Calculated properties

Formula  Symmetry  Case  Functional  Remark  Result
amorphous 2:1:3 indium-gallium-zinc oxide  -  Zn atom (bonded to 4 O; to 5 O without the defect; 2.75 Å from the defect) at interstitial H (charge -1; as H on metal; nearest metals Zn at 1.6 Å, Zn at 1.7 Å, Zn at 2.8 Å, Zn at 2.8 Å and Ga at 3.0 Å)  LAK on r2SCAN geometries  such values missed their lab check; a learned potential made the glass; usually not the lowest form at this charge  ⁶⁷Zn NMR quadrupolar coupling parameter C_Q -19.5 MHz
amorphous In-Zn oxide (In:Zn = 2:1)  -  H atom (neighbours In at 1.90 Å (which has 3 O), In at 2.00 Å (5 O); nearest O at 2.80 and 2.85 Å) at an O vacancy holding one H (charge 0; as H on metal; the missing O was bonded to 3 In; nearest metals In at 1.8 Å, In at 2.3 Å, In at 2.3 Å, Zn at 3.1 Å and In at 3.5 Å)  HSE06 on r2SCAN geometries  not checked against measurements; a learned potential made the glass; it may ionize in a larger cell; this form is never the stable one in HSE06  isotropic hyperfine coupling a_iso(¹H) 215 MHz; principal ¹H hyperfine coupling constant of least magnitude 210 MHz; intermediate-magnitude principal value of the ¹H hyperfine tensor 211 MHz; ¹H A-tensor principal value (largest by absolute value) 224 MHz
amorphous 3:2:1 indium-gallium-zinc oxide  -  O atom (bonded to 2 In, 1 Ga and 1 Zn at 1.91 to 2.24 Å), sample 4, generated by quenching, no defect introduced  HSE06 on r2SCAN geometries  such values missed their lab check; a learned potential made the glass  ¹⁷O quadrupole coupling C_Q (eQV_zz/h) 3.42 MHz
Ti atom dissolved interstitially in amorphous Si₃N₄  -  in the 0 charge state, mean over the most stable site of each cell  DD-PBE0 on r2SCAN geometries  not checked against measurements; a learned potential made the glass; the guest binds to a flaw of the glass in some cells; the glass settled further in some cells  solution energy with a gas-phase Ti atom as reference -4.51 eV
clean (1̄11) surface of HfO₂ in the monoclinic phase  -  band of the antisymmetric Si-C stretch of CH3 bonded to Si (mixed with the rock of CH3 bonded to Si; 2 modes per cell) at the reacting site after the step SiMe3(NMe2) → SiMe3* + NMe2*, computational cell 1.3 nm² in area  r2SCAN+rVV10  such values missed their lab check in r2SCAN+rVV10; the product may have lower forms  intensity-weighted mean harmonic frequency 683 cm⁻¹; harmonic wavenumber ν̃ of the deuterated analogue (D instead of H) 558 cm⁻¹
stibnite diantimony trisulfide  -  substitutional Be impurity at the Sb site, Wyckoff position 4c, coordinated by 6 S at an average distance of 2.84 Å  HSE06  -  minimum Be–S interatomic distance in charge state +1 2.08 Å; Be off-site displacement, q = +1 0.70 Å; minimum Be–S interatomic distance in charge state -1 2.02 Å; Be off-site displacement, q = -1 1.09 Å
monoclinic ZrO2  P21/c  La on Zr's site next to Ta on Zr's site, charge 0, atom: O with 1 Ta at 1.94 Å, 1 Zr at 2.12 Å and 1 La at 2.45 Å, 1.9 Å from the defect  PBEsol ΔSCF on r2SCAN geometries  such values missed their lab check  O 1s core-level shift relative to the same site in the perfect crystal 0.09 eV; O 1s XPS chemical shift vs. the mean of all oxygen sites in the defect-free crystal -0.13 eV
amorphous HfO₂/amorphous In₃GaZn₂O₈ heterostructure  -  O atom (bonded to 2 Hf at 1.94 to 1.97 Å with an angle of 118°; 2.9 Å from the defect's centre; 6.2 Å into the amorphous HfO2 from the interface) at an O vacancy (charge 0; 5.5 Å into the amorphous HfO2 from the interface) in a stack  r2SCAN ΔSCF on HSE06 geometries  atoms' shifts narrowly missed their lab check; one small model of the interface  O 1s XPS peak shift toward higher binding energy from the average position inside the amorphous HfO₂ before the defect is introduced -0.72 eV
a free-standing (11-20) film of 4 cation layers cut from α (corundum, R-3c) Ga2O3  -  indexed on a 5.0 × 5.0 × 13.4 Å cell, bare  r2SCAN+rVV10  not checked against measurements  effective coordination number in cation layer 1 from the surface, averaged over both faces 4.3; effective coordination number in cation layer 2 from the surface, averaged over both faces 5.3
amorphous 2:3:1 indium-gallium-zinc oxide  -  O atom (bonded to 2 Ga and 1 Zn; 3.04 Å from the defect) at an O vacancy with one H 2.6 Å away (charge -1; as H on metal; the missing O was bonded to 3 In; the metals nearest to the vacant site are In at 1.5 Å, In at 2.0 Å, In at 2.3 Å, Ga at 3.1 Å and Zn at 3.2 Å)  HSE06 on r2SCAN geometries  such values missed their lab check; a learned potential made the glass; metals trap two of the electrons, and in HSE06 such forms are almost never as stable as charge +1  ¹⁷O quadrupole coupling C_Q (eQV_zz/h) 5.94 MHz
non-crystalline In-Ga oxide of metal composition In:Ga = 2:1  -  O atom (bonded to 2 In and 2 Ga; 3.51 Å from the defect) at an O vacancy (charge +2; the missing O was bonded to 4 In; nearest metals In at 2.2 Å, In at 2.4 Å, In at 2.6 Å, In at 2.7 Å and In at 3.5 Å)  r2SCAN  such values missed their lab check; a learned potential made the glass  ¹⁷O quadrupole coupling C_Q (eQV_zz/h) 3.30 MHz; asymmetry ηQ of the quadrupole coupling tensor 0.81
monoclinic (P21/c) HfO2 with Mg on 3.12% of the cation sites and Mo on 3.12% of the cation sites  -  stress-free, one quasi-random Hf30MgMoO64 cell  HSE06  not checked against measurements  calculated bandgap energy (counting any defect levels) 3.03 eV
non-crystalline Al₂O₃ carrying 7.2 OH per nm² of surface  -  Si atom (bonded to 4 O) of intact adsorbed Si(OEt)4, adsorption density 0.45 nm⁻²  r2SCAN ΔSCF on r2SCAN+rVV10 geometries  not checked against measurements; one small patch, and a learned potential made the glass; the surface is metastable, as it has a lower form  core-level Si 2p3/2 binding-energy shift (relative to Si bonded to 4 O in gaseous Si(OEt)4) 0.80 eV; initial-state part of the Si 2p3/2 shift (relative to Si bonded to 4 O in gaseous Si(OEt)4) 1.54 eV; final-state (screening) part of the Si 2p3/2 shift (relative to Si bonded to 4 O in gaseous Si(OEt)4) -0.74 eV
fcc Cu Σ27 (115)[11̄0] STGB with W  -  substitutional solute on the Cu site, 1.0 atoms nm⁻²  LAK + Landauer transport  the same calculation in r2SCAN missed its lab check on pure metals' clean boundaries; may depend on the cell's size; may not be converged; the boundary changed form in its last relaxation  RA_doped − RA_clean 0.293 fΩ m²; AR 0.417 fΩ m²; mean probability of electron backscattering at the interface 32.0 %; Landauer conductance per unit area 0.7656 ×10¹⁵ S/m²
an O vacancy with added H near the interface of amorphous Al2O3 on SnO(001)  -  2.7 Å into the SnO from interface 1  r2SCAN+rVV10  one site in one model; includes a wider rearrangement of the stack; the passivant doesn't stay bonded at the defect; an unsure charge correction; its depth differs with its charge; not checked against measurements  binding energy relative to an isolated H atom (positive if bound) with the Fermi level at the valence band maximum of SnO 2.87 eV; H removal energy referenced to the free atom at EF = (Ec + Ev)/2 of SnO (positive if bound) 2.87 eV; H binding energy Eb (free-atom reference, positive if bound, EF at the SnO CBM) 2.87 eV
product complex (PC) for the ligand exchange RhHCl₂(g) + BH₃(g) → RhH₂Cl(g) + BH₂Cl(g)  -  triplet multiplicity  ωB97X-D3(BJ)  -  rhodium–chlorine distance for the bond that the reaction cleaves 2.56 Å; Rh-Cl MBO (bond broken on reaction) 0.39; boron–hydrogen distance for the bond that the reaction cleaves 1.36 Å; B-H MBO (bond broken on reaction) 0.52; r(Rh–H) for the bond made in the reaction 1.73 Å; Mayer bond order of the new Rh–H bond made by the reaction 0.41
amorphous form of In₂O₃  -  O atom (bonded to 4 In; 3.87 Å from the defect) at interstitial H (charge -1; as a hydroxyl; nearest metals In at 2.6 Å, In at 2.7 Å, In at 2.8 Å, In at 3.5 Å and In at 3.6 Å)  LAK on r2SCAN geometries  such values missed their lab check; a learned potential made the glass; the structure isn't a minimum in HSE06; it may ionize in a larger cell; metals trap two of the electrons, and in HSE06 such forms are almost never as stable as charge +1; includes a lasting rearrangement of the glass  ¹⁷O quadrupole coupling C_Q (eQV_zz/h) 2.11 MHz
substitutionally Ce-doped MgZnO₂ (Pmc21, 12.5% of Zn sites, 2.6×10²¹ cm⁻³)  -  ordered alloy supercell, periodic charge-neutral doping, pristine r2SCAN lattice constants, SOC not included  LAK on r2SCAN geometries  not checked against measurements  dopant-induced shift ΔE of the lowest-lying sublevel of the majority-spin valence-band edge -0.474 eV; spectral wt. (lowest VB-edge sublevel, maj. spin) 9 %; shift of the second-lowest majority-spin VBM-derived level upon doping -0.084 eV; share of the valence-band-edge spectral weight in its second-lowest split component (majority spin) 75 %
non-crystalline In-Zn oxide of metal composition In:Zn = 1:2  -  Zn atom (bonded to 5 O; to 6 O without the defect; 2.36 Å from the defect) at an O vacancy holding one H (charge +1; as H on metal; the missing O was bonded to 4 Zn; nearest metals Zn at 1.8 Å, Zn at 1.8 Å, Zn at 2.0 Å, Zn at 2.4 Å and Zn at 3.1 Å)  LAK on r2SCAN geometries  such values missed their lab check; a learned potential made the glass  ⁶⁷Zn NMR quadrupolar coupling parameter C_Q -24.2 MHz
bond scission of adsorbed CH₃C(O)CHCCCH that gives CH₂C(O)CHCCCH* and H* on rhodium (100)  -  -  optB88-vdW//rev-vdW-DF2  not checked against measurements  energy change of the surface reaction, each species adsorbed on its own -0.12 eV
amorphous In-Ga-Zn oxide (In:Ga:Zn = 1:2:1)  -  O atom (bonded to 3 Ga at 1.85 to 1.93 Å), defect-free, quenched sample 5  r2SCAN  such values missed their lab check; a learned potential made the glass  ¹⁷O quadrupole coupling C_Q (eQV_zz/h) 4.48 MHz; asymmetry ηQ of the quadrupole coupling tensor 0.33
CH₃ on Ir(111) with 3.9 preadsorbed CO per nm²  -  slab area 1.03 × 10⁻¹⁴ cm² per cell  optB88-vdW//rev-vdW-DF2  the same calculation in rev-vdW-DF2 missed its lab check on clean surfaces  ΔE_ads (negative for stable adsorption) -2.00 eV; coverage-induced change in adsorption energy from the clean surface (positive if weaker) 0.19 eV
the third transition state in the aqueous cleavage of the Si-H bond of Si(OSiH3)(SiH3)2-H (a cluster model of silicon's native oxide) by water (helped by H3PO4)  -  3 further explicit waters, etchant at 1 mol/L, associative path; at this point: Si-H breaks and 2 H transfers  B3LYP-D4/C-PCM  -  length of the Si–H bond to the leaving group 1.801 Å; unsigned wavenumber of the imaginary mode 719 cm⁻¹
a perfect crystal of L12 Al3Sc  -  pulled normal to (210) at 0 K with the lateral lattice held and no shear, in its smallest cell, which allows no slip  RPBE  not checked against measurements  ideal tensile strength (maximum normal stress) 14.5 GPa